| formula | space group | case | functional | result |
|---|---|---|---|---|
| ReW3S7Te | P3m1 | - | r2SCAN+D3(BJ) | ρ 8.010 g/cm³; mean nearest-neighbor separation 2.429 Å; cell length a 3.231 Å; length of lattice vector c 24.99 Å; average of the 6 shortest interatomic distances from the Re site 2.380 Å |
| AlB₂Sb₃ | P6₃mc | - | DFT (r2SCAN) | ρ 5.286 g/cm³; mean nearest-neighbor separation 2.351 Å; cell length a 3.890 Å; length of lattice vector c 19.84 Å; average distance from the Sb site to the atoms in its nearest-neighbour shell 2.346 Å |
| ScPd₆Pb₂ | P6̄2m | - | DFT (r2SCAN) | ρ 11.47 g/cm³; mean nearest-neighbor separation 2.698 Å; cell length a 7.629 Å; length of lattice vector c 3.154 Å; average of the 11 shortest interatomic distances from the Pb site 2.923 Å |
| Pd₆Pt | C2/m | - | DFT (r2SCAN) | ρ 13.22 g/cm³; mean nearest-neighbor separation 2.756 Å; cell length a 8.740 Å; length of lattice vector b 3.918 Å; length of lattice vector c 6.176 Å; ∠(a, c) of the conventional cell 98.20 degrees |
| LuHfN₂ | R3̄m | - | DFT (PBEsol) | ρ 13.15 g/cm³; mean nearest-neighbor separation 2.269 Å; cell length a 3.234 Å; length of lattice vector c 15.96 Å; average of the 6 shortest interatomic distances from the Lu site 2.341 Å |
| Ag2AlTlS4 | I-4 | - | DFT (r2SCAN) | ρ 5.116 g/cm³; mean nearest-neighbor separation 2.372 Å; cell length a 5.829 Å; length of lattice vector c 10.99 Å; average of the 4 shortest interatomic distances from the Al site 2.260 Å |
| HgCd₄SSe₄ | R3m | - | hybrid DFT (HSE06) | ρ 5.837 g/cm³; mean nearest-neighbor separation 2.628 Å; cell length a 4.314 Å; length of lattice vector c 52.87 Å; average of the 4 shortest interatomic distances from the Cd site 2.638 Å |
| Ag₂HgSnS₃Se | Pc | - | DFT (PBEsol) | ρ 5.888 g/cm³; mean nearest-neighbor separation 2.452 Å; cell length a 7.204 Å; length of lattice vector b 8.226 Å; length of lattice vector c 8.225 Å; ∠(a, c) of the conventional cell 124.7 degrees |
| AgCu2BiF8 | I-4 | -3.6% uniaxial strain along [110] | DFT (r2SCAN) | ρ 6.186 g/cm³ |
| Sb4Se2S3 | C2/c | - | r2SCAN+D3(BJ) | ρ 4.559 g/cm³; mean nearest-neighbor separation 2.492 Å; cell length a 10.69 Å; length of lattice vector b 11.43 Å; length of lattice vector c 9.419 Å; ∠(a, c) of the conventional cell 110.1 degrees |
| C₈H₆Te₂ | P2₁/c | - | r2SCAN+D3(BJ) | ρ 2.763 g/cm³; mean nearest-neighbor separation 1.242 Å; cell length a 9.588 Å; length of lattice vector b 5.877 Å; length of lattice vector c 8.181 Å; ∠(a, c) of the conventional cell 111.3 degrees |
| Nb₂Ru₇ | C2/m | - | DFT (r2SCAN) | ρ 11.06 g/cm³; mean nearest-neighbor separation 2.521 Å; cell length a 4.681 Å; length of lattice vector b 9.085 Å; length of lattice vector c 6.728 Å; ∠(a, c) of the conventional cell 110.3 degrees |
| Fe₂LaO | Imma | - | DFT (PBEsol) | ρ 7.532 g/cm³; mean nearest-neighbor separation 2.023 Å; cell length a 5.016 Å; length of lattice vector b 6.970 Å; length of lattice vector c 6.724 Å; average of the 20 shortest interatomic distances from the La site 3.279 Å |
| TaFe6Zn | P4/mmm | - | DFT (PBEsol) | ρ 10.12 g/cm³; mean nearest-neighbor separation 2.508 Å; cell length a 3.546 Å; length of lattice vector c 7.589 Å; average of the 12 shortest interatomic distances from the Zn site 2.520 Å |
| Ga₃PBi₂ | P4/mmm | - | DFT (r2SCAN) | ρ 8.068 g/cm³; mean nearest-neighbor separation 2.958 Å; cell length a 3.387 Å; length of lattice vector c 11.81 Å; average distance from the Ga site to the atoms in its nearest-neighbour shell 3.182 Å |
| Ca₂LaPt₂PdGa₃ | Amm2 | under 9 GPa | DFT (r2SCAN) | ρ 9.084 g/cm³; mean nearest-neighbor separation 2.701 Å; minimum first-shell coordination distance d_min of Ca 2.874 Å; longest Ca–neighbour distance in the first coordination sphere 3.211 Å; volumetric strain -8.292 % |
| YInCO | R3̄m | - | DFT (r2SCAN) | ρ 6.128 g/cm³; mean nearest-neighbor separation 2.259 Å; cell length a 3.608 Å; length of lattice vector c 33.43 Å; average distance from the In site to the atoms in its nearest-neighbour shell 2.163 Å |
| CoNi | Pm3̄m | - | DFT (PBEsol) | ρ 9.278 g/cm³; mean nearest-neighbor separation 2.391 Å; cell length a 2.761 Å; minimum distance from Ni to any other atom 2.391 Å |
| LuGeTeO₆ | P312 | - | DFT (r2SCAN) | ρ 7.114 g/cm³; mean nearest-neighbor separation 1.965 Å; cell length a 5.161 Å; length of lattice vector c 4.768 Å; average of the 6 shortest interatomic distances from the Lu site 2.264 Å |
| LaPd₅ | F4̄3m | - | DFT (r2SCAN) | ρ 10.31 g/cm³; mean nearest-neighbor separation 2.820 Å; cell length a 7.562 Å; average distance from the Pd site to the atoms in its nearest-neighbour shell 2.872 Å |
| Cu₃Sn₂Sb | P4/mmm | - | DFT (r2SCAN) | ρ 8.168 g/cm³; mean nearest-neighbor separation 2.910 Å; cell length a 3.143 Å; average of the 12 shortest interatomic distances from the Sn site 2.986 Å |
| La₂FeHgO₆ | R3 | R3 configuration, 43% heteroatomic pairs | DFT (r2SCAN) | ρ 7.825 g/cm³; mean nearest-neighbor separation 2.037 Å; cell length a 5.870 Å; length of lattice vector c 26.89 Å |
| TiCrNi₆ | Pmm2 | - | DFT (PBEsol) | ρ 8.609 g/cm³; mean nearest-neighbor separation 2.427 Å; cell length a 4.048 Å; length of lattice vector b 4.950 Å; length of lattice vector c 4.351 Å; average of the 12 shortest interatomic distances from the Ti site 2.510 Å |
| Ta5Ni | C2/m | - | DFT (r2SCAN) | ρ 15.77 g/cm³; mean nearest-neighbor separation 2.764 Å; cell length a 10.29 Å; length of lattice vector b 3.314 Å; length of lattice vector c 6.266 Å; ∠(a, c) of the conventional cell 108.2 degrees |
| C₄H₁₂F₄O₂Se₂Sn₂ | P1̄ | under 8 GPa | r2SCAN+D3(BJ) | ρ 4.007 g/cm³; mean nearest-neighbor separation 1.398 Å; longest F–neighbour distance in the first coordination sphere 2.333 Å; volumetric strain -23.68 % |
| Mn₁₆GaGe | C2/m | - | DFT (r2SCAN) | ρ 8.685 g/cm³; mean nearest-neighbor separation 2.349 Å; cell length a 8.239 Å; length of lattice vector b 7.453 Å; length of lattice vector c 7.032 Å; ∠(a, c) of the conventional cell 115.2 degrees |
| lutetium niobate | P2/c | - | DFT (r2SCAN) | ρ 7.766 g/cm³; mean nearest-neighbor separation 1.961 Å; cell length a 5.057 Å; length of lattice vector b 5.362 Å; length of lattice vector c 5.257 Å; ∠(a, c) of the conventional cell 95.28 degrees |
| Ru₂AgSn₄ | R3̄m | - | DFT (r2SCAN) | ρ 8.710 g/cm³; mean nearest-neighbor separation 2.712 Å; cell length a 4.256 Å; length of lattice vector c 28.61 Å; average of the 8 shortest interatomic distances from the Ru site 2.726 Å |
| Na3AsS4 | Pmn21 | - | DFT (r2SCAN) | ρ 2.101 g/cm³; mean nearest-neighbor separation 2.368 Å; cell length a 8.596 Å; length of lattice vector b 7.377 Å; length of lattice vector c 6.784 Å; average of the 4 shortest interatomic distances from the Na site 2.768 Å |
| VTaSi | I4/mmm | - | DFT (r2SCAN) | ρ 9.233 g/cm³; mean nearest-neighbor separation 2.507 Å; cell length a 3.722 Å; length of lattice vector c 13.50 Å; average of the 5 shortest interatomic distances from the V site 2.613 Å |
| GdScPb | I4/mmm | - | DFT (PBEsol) | ρ 8.452 g/cm³; mean nearest-neighbor separation 3.113 Å; cell length a 4.436 Å; length of lattice vector c 16.35 Å; average of the 9 shortest interatomic distances from the Pb site 3.151 Å |
| WCo₃ | R3̄m | - | DFT (r2SCAN) | ρ 13.18 g/cm³; mean nearest-neighbor separation 2.480 Å; cell length a 5.051 Å; length of lattice vector c 18.50 Å; average of the 12 shortest interatomic distances from the W site 2.532 Å |